DFT results

With r2SCAN, we obtain for orthorhombic Sn3GeO8 [No. 71] a maximum directional lattice thermal conductivity at room temperature from the Boltzmann transport equation with r2SCAN of 34.53 W/m·K and a r2SCAN-calculated κph/CLTE at room temperature of 5.92 MW/m.